Computed values

Crystal, Space group, System, Theory, Magnetic-ion PDOS normalized to the total DOS at the poorer DMFT gap edge (0 when the gap is absent or determined by a wide band) [%]
La4Pd3Pb4, #146, -, PBEsol+DMFT at 600 K with a fixed double counting, 0.00
Ba4Ir2O9, #194, "double counting: following, bands: r2scan, kelvin: 600", r²SCAN+DMFT at 600 K, 0.00
Nb4O5, #87, "double counting: following, bands: r2scan, kelvin: 600", r²SCAN+DMFT at 600 K, 0.00
TiTaN, P3m1, -, PBEsol+DMFT at 600 K, 0.00